the CaTiF5(100) surface (#15) was studied in r2SCAN meta-GGA, where its surface energy per unit area equals 0.53 J/m2.

A neutral vacant Y site (Va_Y) in CsY2CuS4 (#63) was studied in r2SCAN meta-GGA (remark: unsure), where its change in net spin moment caused by a single vacancy equals 0.00 μB.

Nb4SiTe4 (#55) was studied in r2SCAN+rVV10, where its formation energy per atom equals -0.71 eV per atom.

Within r2SCAN+rVV10, Ni2VTe3 (#11) is found to have a theoretical band-gap energy of 0.00 eV.

Within r2SCAN+rVV10, ilmenite-type MnGeO3 (R-3) is found to have a magnetic moment of 0.00 μB/atom.

Within r2SCAN+U, langasite-type Ba3Fe3NbSi2O14 is found to have a V/N of 14.5 Å³ per atom.

Within r2SCAN meta-GGA, CrCoPt2 (P4/mmm) is found to have a G of 111 GPa and a Young's modulus of elasticity of 282 GPa.

CaO2 (C2/c) was studied in r2SCAN meta-GGA, where its self-trapped hole level depth equals 2.38 eV and its self-trapped hole (STH) binding energy equals 1.001 eV.